DFT results

We ran DFT-HSE06 on N_{i}-H_{i} in wurtzite GaN (charge +1, spin 1/2, about C1 symmetry, nucleus: Ga with 4 N at 1.90 to 1.94 Å, 1.92 Å from the atom with the most spin) (remark: the isotropic part lacks core polarization) and found that its ⁶⁹Ga isotropic hyperfine coupling is -60.9 MHz and its axial hyperfine coupling constant b of ⁶⁹Ga (with A∥ = a + 2b) is -1.79 MHz.